r2SCAN gives a (010)-oriented surface of AlGa$_{2}$As$_{3}$ in Cmc2$_{1}$, orthorhombic (10.4 Å film) an E$_{surf}$ of 0.67 J m⁻².
PBEsol gives a (10-11)-oriented surface of germanium disulfide in P3$_{2}$21, trigonal (8.0 Å film) a computed band-gap energy of 0.67 eV. In experiments on bulk GeS2 (amorphous), the optical gap is 3.2 eV (298 K, approximate).
PW91 gives a (0001) film of TaSi2 (about 9 Å thick) a N(E) within ~0.2 eV of E$_{F}$ of 0.770 states/eV per atom.
PBEsol gives In$_{2}$AlP$_{2}$Sb in Imm2, orthorhombic a V/N of 26.5 Å³/atom.
TPSS predicts that cubic germanium monosulfide in Fm-3m, cubic has a computed band-gap energy of 0.00 eV. Experimentally, GeS (orthorhombic) has a band gap of 1.6 eV (indirect).
HSE06 predicts that a freestanding sheet of hafnium oxide has an ionization energy of 9.03 eV.
HSE06 predicts that Li$_{3}$LaPSb in P3m1, trigonal has a computed smallest direct gap of 1.542 eV.
PBEsol predicts that the (11-20) surface of WC-type MoN in P-6m2 (7.1 Å film) has a mean nearest-neighbour distance of 2.102 angstrom, an extent of the slab's atomic coordinates along the surface normal of 5.557 angstrom and a shortest interatomic distance of 2.053 angstrom.